Calculated properties

## HfTiTa2Pt2S12 (P1)
BEEF-vdW results
remark: doubtful: it includes the strain energy of another functional's geometry
alloy formation enthalpy from the Cm parent compounds HfTaPtS6 and TiTaPtS6: -5.409 meV/atom

## tin titanium oxide (SnTiO3) (P-1), Ga_Sn defect, sublattice concentration 1/6
DFT (LDA) results
remark: doubtful: it includes the strain energy of another functional's geometry
ΔE_sub: 0.7 eV

## gallium aluminum antimonide (GaAlSb2) (R3m), neutral V_Al defect (site 2 of 2), 32-atom cell, chemical potentials of the pure elements
DFT-r2SCAN results
remark: doubtful
formation energy E_f: 2.7 eV

## 2H-ScCuO2 (P63/mmc), Ir substituting for Cu, 1 in 8
DFT-PBEsol results
ΔE_sub: 3.1 eV

## Al2B4As3PSb2 (Cm)
revTPSS results
remark: doubtful: it includes the strain energy of another functional's geometry
enthalpy of formation: 0.1 eV/atom

## r-boron nitride (R3m)
r2SCAN+rVV10 results
remark: doubtful
unit cell dimension c: 9.759 Å
measured: a = 2.504, c = 10.01 Å (r-BN)

## Ni2InSn (Pmm2)
DFT-r2SCAN results
a: 4.369 Å
b: 5.192 Å
unit cell dimension c: 8.985 Å

## SnZnSSe (R3m)
rev-vdW-DF2 results
hole effective mass (harmonic mean over directions): 0.421 m_0

## Ti2MnFe (Fm-3m)
DFT (LDA) results
net spin moment: 0.1 μB/atom

## Cd4SnS5 (I4/mmm), neutral Cd vacancy (site 2 of 2), 50-atom cell
DFT-r2SCAN results
density of states N(E) averaged over approximately EF ± 0.4 eV: 0.111 states/eV per atom

## Ca-La-Zn compound CaLaZn (I4mm), neutral V_Ca defect, 27-atom cell, chemical potentials of the pure elements
PET-OMat-S (machine-learned potential) results
formation energy E_f: 1.3 eV

## kesterite-type Cu2ZnGeTe4
MS2 results
calculated highest occupied to lowest unoccupied eigenvalue gap: 0.000 eV

## full-Heusler LiRhGa2, neutral V_Rh defect, 64-atom cell, chemical potentials of the pure elements
r2SCAN+rVV10+SOC results
formation energy E_f: 1.9 eV

## TiPt7 (I4/mmm), (100) surface, 5.8 Å film
DFT-r2SCAN results
E_surf: 2.3 J/m2

## Ta2ReS5Se (Cm), neutral S_i defect, 36-atom cell, chemical potentials of the pure elements
MACE-MPA-0 (machine-learned potential) results
remark: doubtful: it includes the strain energy of another functional's geometry
formation energy E_f: 2.8 eV

## zirconium rhodium arsenide (ZrRhAs) (Pnma), Cu_Rh defect, Cu doping level: 25%
DFT-HSE06 results
density of states N(E) averaged over approximately EF ± 0.4 eV: 0.350 states/eV per atom